Calculated properties

Q: What does r2SCAN+rVV10 give for one He atom in vitreous GeSe2 (at one supercell's bottleneck, with a closest He–Se contact of 2.81 Å and its centre 2.21 Å from the nearest atom of the empty host) (remark: a learned potential made the glass)?
A: The length of the diffusive jump over the energy barrier is 4.3 Å, the maximum displacement of any glass atom between the initial and final states of the hop is 0.4 Å, the E_TS − E(shallower site) for that single hop at coarser settings is 0.19 eV and the E_TS − E(deeper site) for that single hop at coarser settings is 0.25 eV.